DFT results

When wurtzite GaN co-doped with Sr (12.5% of cation sites) and Zr (12.5% of cation sites) (0 GPa, Ga$_{36}$Sr$_{6}$Zr$_{6}$N$_{48}$ quasirandom supercell, single configuration, one polar domain) is calculated with DFT-LDA (remark: not checked against measurements), the elastic constant C11 is 249 GPa, the elastic constant C12 is 124 GPa, the elastic constant C13 is 109 GPa, the elastic constant C33 is 255 GPa and the elastic constant C44 is 63 GPa.